First-principles data

- AgCoF4 [Cmmm], Ir substituting for Co, 1 in 4: r2SCANh (remark: not the ground state) calculated occupied-unoccupied gap 0.000 eV, total magnetic moment per cell 12 μ_B, max. atomic spin moment m_s 3.230 μ_B
- intermetallic Pd7Au5 [C2/m, #12], (100) surface, 6.4 Å thin film: GAM (remark: doubtful: it includes the strain energy of another functional's geometry) surface energy per unit area 0.91 J m-2
- Ti4Hf3C3N4 [I4mm, #107], O dopant on a N site (O_N) (site 2 of 4), with 25% oxygen: r2SCAN electronic DOS in a window of about ±0.4 eV centered on the Fermi energy 0.332 states/eV per atom
- intermetallic CoNi2 [I41/amd, #141], (001) surface, 5.2 Å thin film: r2SCAN max. atomic spin moment m_s 2.167 μ_B
- manganese nitride (MnN) [Fm-3m, #225], Cl dopant on a N site (Cl_N), 1 out of 16: PBEsol+DMFT (remark: not the ground state) largest long-lived d-shell local moment in the paramagnetic state 3.400 μ_B, largest equal-time local magnetic moment of any d shell 3.630 μ_B
- Sr2GaTaO6 [Fm-3m], S substituting for O, 1 in 18: HSE06 (remark: doubtful: the cell's symmetry or starting geometry may have kept it from a lower structure) calculated maximum gap around the Fermi energy 4.359 eV, calculated occupied-unoccupied gap 4.359 eV
- CoNiCuAl2 [P3m1], (11-20) surface, 5.9 Å film: PBEsol WF 4.70 eV
- scandium zirconium arsenide (ScZr2As) [Cmcm, #63], Sb dopant on an As site (Sb_As), 1 out of 6: SevenNet-0 (machine-learned potential) substitution energy E_sub 0.99 eV
- Th2S2SeH2 [R-3m, #166]: r2SCAN+D3(BJ) (remark: doubtful) m_h* (harmonic average over directions) 1.134 m_0
- AlB3As4 [R3m], (11-20) surface, 7.0 Å film: PET-MAD-S 1.6 (machine-learned potential) surface energy per unit area 0.96 J m-2
- lead tin sulfide (Pb6SnS7) [Immm, #71], Cl dopant on a S site (Cl_S) (site 4 of 4), 1 out of 14: HSE06 calculated maximum gap around the Fermi energy 0.652 eV, calculated occupied-unoccupied gap 0.000 eV
- barium scandium ruthenium oxide (Ba2ScRuO6) [Fm-3m, #225], Eu dopant on a Ba site (Eu_Ba), 1 out of 6: PBEsol (remark: not the ground state) electronic DOS in a window of about ±0.4 eV centered on the Fermi energy 0.500 states/eV per atom, spin polarization near the Fermi level 46.84 %, total magnetic moment per cell 14.38 μ_B, max. atomic spin moment m_s 6.524 μ_B
- TaNiP [Pnma], (010) surface, 3.6 Å film: r2SCAN mean nearest-neighbour distance 2.330 Å, extent of the slab's atomic coordinates along the surface normal 2.176 Å, min. internuclear distance 2.218 Å
- Ga4Se3S [C2/m]: r2SCAN+D3(BJ) average spacing between adjacent layers 8.000 Å
- corundum-type In2O3 [R-3c], (11-20) surface, 8.3 Å film: PBEsol CBM depth below vacuum 5.92 eV; vs observed: In2O3 (Ia-3): electron affinity 4.5 eV
- intermetallic ScMn3Ni8 [P3m1, #156]: r2SCAN lattice constant a 4.720 Å, c 7.692 Å